{"compound": "zinc blende InP", "space_group": "F-43m, cubic", "system": "-1.5% [111] uniaxial strain, lateral dimensions fixed", "method": "PBE+D3(BJ)", "energy relative to the unstrained cell [meV/atom]": 2.334, "uniaxial stress, positive in tension [GPa]": -1.889}
{"compound": "NbMoN2", "space_group": "P6_3/mmc, hexagonal", "method": "BLYP", "density of states within about 0.2 eV of the Fermi level [states/eV per atom]": 0.314}
{"compound": "SrMg2N2", "space_group": "P-3m1", "system": "+0.8% biaxial strain in the (0001) plane", "method": "DFT (LDA)", "volume [Å³/atom]": 14.0}
{"compound": "B2AsSb", "space_group": "P-4m2, tetragonal", "system": "biaxially strained by +3% in the (100) plane", "method": "PBEsol on HSE06 bands + SOC", "remark": "doubtful", "electron mobility at 300 K (normal to the strained plane) [cm²/(V s)]": 337.1, "hole mobility at 300 K (mean over directions) [cm²/(V s)]": 2795, "hole mobility at 300 K (in the strained plane, on average) [cm²/(V s)]": 1606, "hole mobility at 300 K (normal to the strained plane) [cm²/(V s)]": 5174}